First-principles data

rev-vdW-DF2 predicts that a neutral Al vacancy in Ti2RuAl3 (P63/mmc) (36-atom cell) has a density of states N(E) averaged over approximately E_F ± 0.4 eV of 0.958 states/eV per atom.
BEEF-vdW gives PtIn5 (P21/m, no. 11) a density of states N(E) averaged over approximately E_F ± 0.4 eV of 0.409 states/eV per atom.
HSEsol gives Cu_La (q = 0) (15-fold site) in La3Fe2Cu2Si4 (Immm, no. 71) (supercell of 33 atoms) a density of states N(E) averaged over approximately E_F ± 0.4 eV of 0.419 states/eV per atom.
r²SCAN gives Ba3Sc2ZrO9 (P-3m1, no. 164) a density of states N(E) averaged over approximately E_F ± 0.4 eV of 0.802 states/eV per atom.